Simulation summary

PBEsol on HSE06 geometries gives Ge on Ga's site next to a vacancy of Ga in wurtzite GaN (P63mc) (charge -1, spin 1/2, about Cs symmetry, nucleus: Ga with 4 N at 1.92 to 1.97 Å, 1.92 Å from the atom with the most spin) an e²qQ/h for ⁶⁹Ga of 13.0 MHz and a ∫(ρ↑ − ρ↓) dV over the atom's Voronoi cell of 0.000 electrons. hybrid DFT (HSE06) gives Na_Ga in monoclinic Ga₂O₃ (charge -1, spin 1/2, on the Ga site with 6 O at a mean 2.00 Å, about C1 symmetry, nucleus: Ga with 6 O at 1.94 to 2.07 Å, 4.45 Å from the atom with the most spin) an e²qQ/h for ⁶⁹Ga of 12.2 MHz, a quadrupolar asymmetry parameter ηQ of 0.30, a ∫(ρ↑ − ρ↓) dV over the atom's Voronoi cell of 0.001 electrons and an integrated d spin density inside the atomic PAW sphere of 0.001 electrons.